formula, case, method, remark, result
"hydroxylated monoclinic ZrO2(001), with 7.5 bridging OH per nm²", "surface O atom (bonded to 2 Zr, and to Hf of the adsorbate; 0.3 Å below the adsorbate-free surface's top heavy atom) beside the adsorbed product of the step O-Hf(C5H5)(NMe2)2* + H2O → O-Hf(C5H5)(NMe2)(OH)* + HNMe2 (earlier: HfCp(NMe2)3 binds at O-H and loses NMe2 as HNMe2), coverage 0.93 per nm²", r²SCAN ΔSCF on r²SCAN+rVV10 geometries, "its lab check passed, but had no case like this; the product may have lower forms", "O 1s binding energy (referenced to the vacuum level of the adsorbate-free surface, calibrated to one measured line) 535.00 eV; O 1s binding energy shift relative to the substrate peak -0.03 eV; O 1s core-level shift excluding final-state screening, relative to the same line of the substrate -0.10 eV; O 1s final-state shift vs. the substrate line 0.07 eV"
α-cristobalite SiO2(101) with 4.9 Q³ silanols/nm², "O atom (in C5H15N2O3Sn; bonded to O and Sn) of the adsorbed product of the step O-SnMe(NMe2)2* + O3 → O-Sn(NMe2)2(OOOMe)* (earlier: SnMe(NMe2)3 binds at O-H and loses NMe2 as HNMe2), adsorbate coverage of 0.61 per nm²", PBEsol ΔSCF on r²SCAN+rVV10 geometries, "its lab check passed, but had no case like this; the product may have lower forms; less sure, as electrons probably drifted into a level that the hole pulls down", "O 1s binding energy (referenced to the vacuum level of the adsorbate-free surface, calibrated to one measured line) 538.25 eV; O 1s binding energy shift relative to the substrate peak 0.31 eV"
"hydroxylated monoclinic HfO2(-111), with 2.3 terminal OH and 2.3 bridging OH per nm²", "surface O atom (bonded to H and Hf, and to Hf of the adsorbate; donating an H bond to N; 0.1 Å above the adsorbate-free surface's top heavy atom) beside intact adsorbed Hf(NEt2)4, coverage 0.57 per nm²", HSE06 ΔSCF on r²SCAN+rVV10 geometries, "its lab check passed, but had no case like this; at best metastable, as a reacted form is lower", "O 1s binding energy (referenced to the vacuum level of the adsorbate-free surface, calibrated to one measured line) 535.70 eV; O 1s binding energy shift relative to the substrate peak 0.51 eV"
"hydroxylated α-Al2O3(0001), with 15.3 bridging OH per nm²", "O atom (in a molecule with no bond to the surface; bonded to C; accepting 2 H bonds from O) of intact adsorbed EtCOOH, coverage 0.73 per nm²", HSE06 ΔSCF on r²SCAN+rVV10 geometries, -, "O 1s binding energy (referenced to the vacuum level of the adsorbate-free surface, calibrated to one measured line) 536.53 eV; O 1s binding energy shift relative to the substrate peak 2.38 eV"
"InGaZnO4 (amorphous, 6.9 surface OH per nm²)", "O atom (in a molecule with no bond to the surface; bonded to C; one of 6 alike) of intact adsorbed W(CO)6, adsorbate coverage of 0.86 per nm²", HSE06 ΔSCF on r²SCAN+rVV10 geometries, "its lab check passed, but had no case like this; one small patch, and a learned potential made the glass; the surface is metastable, as it has a lower form", "O 1s binding energy (referenced to the vacuum level of the adsorbate-free surface, calibrated to one measured line) 538.71 eV; O 1s binding energy shift relative to the substrate peak 4.18 eV"